{"formula": "F/α-cristobalite SiO₂(101) at a coverage of 4.9 nm⁻²", "case": "etch step (*O)3SiF + ClF3(g) → (*O)2SiF2 + *OClF2 (ClF3 breaking the Si-O back bond), 1.63 nm² surface cell", "xc": "HSE06-D3(BJ)//r2SCAN+rVV10", "remark": "r2SCAN+rVV10 missed its lab check on barriers; a lower path may exist", "activation energy from the adsorbed state [eV]": 0.97, "transition state energy ETS referenced to the free reactants [eV]": 0.74, "overall barrier height (largest energy of any state relative to any preceding state) [eV]": 0.97}
{"formula": "Si(001)-(2×1):H at an in-plane strain of +3.0%", "case": "reaction Ge2H6(g) + H* → GeH3* + GeH4(g) (exchange with a surface group; the molecule's Ge atom gives one of its own H atoms to the leaving group, and takes the surface's) at a surface Si atom, 2.51 nm² surface cell", "xc": "ωB97M-V//r2SCAN+rVV10", "remark": "not checked against measurements", "activation energy from the adsorbed state [eV]": 1.84, "relative energy of the transition state (zero = separated reactants) [eV]": 1.31, "Ea,rev (from adsorbed products) [eV]": 1.69, "energetic span δE, max(Ej − Ei) with state j after state i, desorption included [eV]": 1.84}